crystal, symmetry, case, method, remark, result
cubic AlSb, No. 216, "arsenic dopant on an aluminum site (AsAl), electrically neutral, 1x10^20 defects/cc", HSE06 (partly with r2SCAN force constants) + T-matrix and Boltzmann transport, "the same calculation in r2SCAN missed its lab check; from a small supercell, whose images affect the defect strongly", "lattice thermal conductivity (T = 300 K, boundary mean free path Λb = 20 nm) 4.48 W/(m·K); lattice thermal conductivity (T = 300 K, boundary mean free path Λb = 100 nm) 8.70 W/(m·K); lattice thermal conductivity (T = 300 K, boundary mean free path Λb = 1000 nm) 14.0 W/(m·K)"
single Mo interstitial in silicon-rich amorphous SiN:H with 13% H content, -, "charge state q = 0, lowest-energy site per supercell, averaged over supercells", DD-PBE0 on r2SCAN geometries, not checked against measurements; the glass is a bond-switching model, E_sol (ref. free Mo atom) -3.32 eV